Simulation summary

PET-OMat-S (machine-learned potential) run on rhombohedral GST-124 (R3̄m), +2.4% biaxial strain in the (0001) plane finished: volume = 30 Å³ per atom